First-principles data

AlYN<sub>2</sub> (C2/m, #12) was studied in r2SCAN meta-GGA, where its formation energy equals -1.59 eV per atom.